First-principles data

DFT-r2SCAN predicts that oxygen replacing arsenic (O_{As}) in cubic AsB (space group #216) (charge state +1, O relaxed off-center) has a length of each of the 2 shortest O–B contacts, counting neighbors of O and of its unrelaxed position of 1.48 Å, an O–B bond-stretching force constant k (2 closest B among the neighbours of O and of its original site) of 11.1 eV/Å², an O–B distance (3rd to 4th nearest B among the neighbors of O and of its initial site) of 2.79 Å and a longitudinal spring constant between oxygen and its 3rd through 4th nearest boron atoms among the neighbors of its relaxed and initial positions of -1.2 eV/Å².

transition-state theory on r2SCAN+rVV10 (no better than guessing on published processes) predicts that the initial uptake of tricarbonyl(trimethylenemethane)ruthenium after the inhibitor aniline (100 Pa; a full layer wherever it stays) on bare Ru(0001) versus methylated amorphous SiO2 (a model of SiOCH), with 2.8 Si-CH3 and 1.4 OH per nm² (precursor at 10 Pa) (remark: this method missed its lab check on sticking probabilities; first steps on ideal surfaces, not a film's selectivity; one patch of a glass that a learned potential made; the limits are for a further step that takes 1 s or no time; the slab may have a lower form; this approach missed its lab check on selectivity; uptake on Ru(0001) may be too high; uptake on SiOCH is rough) has a minimum log10 ratio of the uptake rate on Ru(0001) to that on SiOCH at 250 °C of 9.7, a minimum log10 ratio of the uptake rate on Ru(0001) to that on SiOCH at 350 °C of 8.9, an upper estimate of log10 of the uptake rate on Ru(0001) relative to SiOCH at 250 °C of 11.1 and an upper estimate of log10 of the uptake rate on Ru(0001) relative to SiOCH at 350 °C of 12.2.

r2SCAN with semicore states gives a Zn atom (bonded to 4 O at 1.94 to 2.03 Å) in amorphous In-Ga-Zn-O (In:Ga:Zn = 1:3:2) (pristine structure from quench run 5) (remark: such values missed their lab check; a learned potential made the glass) a zinc-67 quadrupolar coupling C_Q of -14.7 MHz.

DFT-PBEsol gives a single Ir adatom on the Ir_0.75Ni_0.25 surface alloy on Ir(111) (alloyed in the top layer only) (remark: the same calculation in r2SCAN+rVV10 missed its lab check on metal adatoms; the added element's arrangement is assumed) an energy change on adsorbing an isolated atom on the surface (negative if bound) of -6.607 eV.